Simulation summary

| Crystal | Symmetry | Method | Remark | E_f [eV atom⁻¹] |
|---|---|---|---|---|
| CdMnO2 | P3m1 | PBE | not the ground state; doubtful: it includes the strain energy of another functional's geometry | -1.11 |
| PtTeSe | P3m1, no. 156 | PBEsol | - | -0.41 |
| Cs2CdPbBr6 | Fm-3m, no. 225 | PBE | doubtful: it includes the strain energy of another functional's geometry | -1.47 |
| PbGeC2 | P63mc | PET-OMat-S (machine-learned potential) | - | 1.05 |